Calculated properties

With r²SCAN ΔSCF on r²SCAN+rVV10 geometries, we obtain for a Cl atom (bonded to Al, and to 2 Hf of the surface; Cl-Al 2.39 Å, Cl-surface Hf 2.53 to 2.80 Å) of intact adsorbed AlCl3 on clean monoclinic HfO2(001) surface (at a coverage of 0.95/nm²) (remark: its lab check passed, but had no case like this; the surface is metastable, as it has a lower form; at best metastable, as a reacted form is lower) a BE(Cl 2p3/2) relative to E_vac of the surface prior to adsorption (single-line experimental calibration) of 204.76 eV.

Calculations on an O atom (bonded to 1 W at 1.96 Å and 2 Hf at 2.04 to 2.36 Å; 2.4 Å from the defect's centre; 2.2 Å into the monoclinic HfO2(010) from the electrode's outer plane) at interstitial O (1.3 Å outside the electrode's outer plane) in a stack of W(110)/monoclinic HfO2(010)/W(110) with an excess of 5.6 O atoms nm⁻² with LAK ΔSCF on r²SCAN geometries (remark: atoms' shifts narrowly missed their lab check; one small model of the interface) yield an O 1s chemical shift relative to the same atom in the absence of the defect of -0.20 eV.

Calculations on a Mo atom (in C12H31MoN4, which has no bond to the surface; bonded to 4 N) of reacted Mo(NtBu)2(NMe2)2 (turned into C12H31MoN4 (with H from the slab, with no bond to the surface)) on Ru(0001) with 1 ML of H in fcc sites (at a coverage of 0.63/nm²) with r²SCAN on r²SCAN+rVV10 geometries (remark: other products may be lower) yield a ground-state QTAIM charge of Mo of 2.16 e.

With rev-vdW-DF2, we obtain for Al/Ru-terminated RuAl(110) with adsorbed cyclo-CH2CH2CH2CH2CH2CH (remark: this method missed its lab check) a formation energy relative to CH4(g) and H2(g) of 3.82 eV.

Calculations on gaseous HfCl3(NH2) (name: amidotrichlorohafnium) with binary-encounter-Bethe (BEB) theory on G0W0 levels//ωB97X-D3(BJ) (remark: not checked against measurements) yield a kiz (Maxwellian, Te = 2 eV) of 3e-16 m³/s, a kiz (Maxwellian, Te = 3 eV) of 3e-15 m³/s, a kiz (Maxwellian, Te = 5 eV) of 2.2e-14 m³/s and a kiz (Maxwellian, Te = 10 eV) of 1.2e-13 m³/s.

With PBEsol, we obtain for adsorbed atomic B on the (100) surface of Cu in Fm-3m (unreconstructed, with the step along [011], on the vicinal (9 -1 1) surface with terraces 11.4 Å wide, one B per 7.6 Å of step, with B in the terrace's middle, bonded to 4 Cu of the terrace and 1 Cu beneath the surface) (remark: converged only to about 0.04 eV) a work function change relative to the clean surface of 0.15 eV.

With r2SCAN, we obtain for an In atom (bonded to 5 O; 3.60 Å from the defect) at an O vacancy (charge +2; the missing O was bonded to 4 In; nearest metals In at 2.2 Å, In at 2.6 Å, In at 2.7 Å, In at 2.8 Å and In at 3.6 Å) in am-In2O3 (remark: such values missed their lab check, which had only other elements; a learned potential made the glass; includes a lasting rearrangement of the glass) a nuclear quadrupole interaction constant C_Q(¹¹⁵In) of -209 MHz and an asymmetry parameter of the nuclear quadrupole interaction of 0.73.

Calculations on an O atom (bonded to 1 In and 2 Ga; 3.96 Å from the defect) at an O vacancy holding one H (charge -1; as H on metal; the missing O was bonded to 1 In, 1 Ga and 2 Zn; nearest metals Zn at 1.8 Å, Zn at 1.9 Å, Ga at 2.1 Å, In at 2.4 Å and In at 3.4 Å) in amorphous indium gallium zinc oxide with an atomic ratio of In:Ga:Zn = 2:3:1 with r2SCAN (remark: not checked against measurements; a learned potential made the glass; metals trap two of the electrons, and in HSE06 such forms are almost never as stable as charge +1; without the cell's charged background, about 0.2 eV higher per unit of positive charge; with the core hole its sign may differ) yield an O 1s BE shift (initial state only) vs. mean O BE of the defect-free film of -0.21 eV and a defect-induced initial-state shift in the O 1s binding energy of the same atom of -0.27 eV.

Calculations on B_C–V_Si in 4H-silicon carbide (hexagonal-site C plus hexagonal-site Si, spin moment 0 μB at q = +1, 1 μB at q = 0) with r²SCAN + one-dimensional multiphonon theory with HSE06 coupling (remark: one charge is never the lowest (negative U); the same atoms are lower as another defect; the spin is unsure; it has rearranged away from the named sites; the carrier changes its orbital on the way; from an extrapolated curve; such values missed their lab check badly, and real capture can be far faster) yield an electron-capture cross section of the +1 charge state at 300 K, direct multiphonon process of 2.1e-14 cm².

With RPBE//rev-vdW-DF2, we obtain for the dissociation of adsorbed CH3C(O)O into adsorbed CH3CO and O on Pt(111) an Ea from the adsorbed reactant of 1.81 eV.

With RPBE//rev-vdW-DF2, we obtain for the reaction Zr(CH3)Cp2* → Zr(CH3)(Cp)* + (Cp)* on Al-terminated D023-ZrAl3(110) (remark: this method puts whole depositions too far uphill) an energy of reaction with all species adsorbed separately of -0.39 eV.

With LAK on r²SCAN geometries, we obtain for a Zn atom (bonded to 5 O; 2.59 Å from the defect) at an O vacancy with one H 3.5 Å away (charge -1; as H on metal; the missing O was bonded to 3 In and 1 Zn; the metals nearest to the vacant site are In at 1.9 Å, In at 2.2 Å, In at 2.2 Å, In at 2.4 Å and Zn at 2.9 Å) in amorphous indium gallium zinc oxide with an atomic ratio of In:Ga:Zn = 4:2:3 (remark: such values missed their lab check; a learned potential made the glass; it may ionize in a larger cell; metals trap two of the electrons, and in HSE06 such forms are almost never as stable as charge +1) a ⁶⁷Zn quadrupolar coupling constant C_Q of 14.4 MHz.